Compound & Space group & Case & Theory & Remark & Result \\
\hline
orthorhombic ordered In$_{0.2}$Ga$_{0.8}$As$_{0.4}$Sb$_{0.6}$ & Imm2 & (001) in-plane biaxial strain of +2% & DFT-LDA & - & energy relative to the unstrained cell 5.821 meV/atom; mean in-plane stress, positive in tension 1.704 GPa \\
HfZrTiSe6 & P312 & - & r2SCAN meta-GGA & - & mean electron mass 0.55 electron masses \\
monoclinic BaSiSe$_{3}$ & C2/m & - & SevenNet-0+D3(BJ) (machine-learned potential) & - & bulk modulus 21 GPa \\
trigonal CsNbTeO$_{6}$ & P312 & - & r2SCAN meta-GGA & - & calculated smallest direct gap 2.494 eV \\
tetragonal Ta$_{3}$Nb$_{4}$ & I4/mmm & +1.5% biaxial (110) strain at constant perpendicular cell length & r2SCAN meta-GGA & without LO-TO splitting & top optical phonon 192 cm⁻¹ \\
tetragonal TaNb$_{2}$N$_{3}$ & P4/mmm & - & MS1 & - & volume 12.7 Å³ per atom \\
tetragonal ordered Sr$_{0.5}$Ca$_{0.5}$Cl$_{2}$ & P4/mmm & superlattice with a 1 + 1 repeat & r2SCAN meta-GGA & - & shear modulus (Hill average) 13.83 GPa; Young's modulus (Hill average) 37.30 GPa; Poisson's ratio (Hill average) 0.349; longitudinal speed of sound in a polycrystal 4.617 km/s; transverse speed of sound in a polycrystal 2.224 km/s; elastic Debye temperature 249.1 K \\
monoclinic Cd$_{4}$Zn$_{2}$SeS$_{3}$Te$_{2}$ & C2 & -4.5% biaxial (001) strain at constant perpendicular cell length & Stillinger-Weber (force field) & - & energy relative to the unstrained cell 49.02 meV/atom; mean in-plane stress, positive in tension -7.486 GPa \\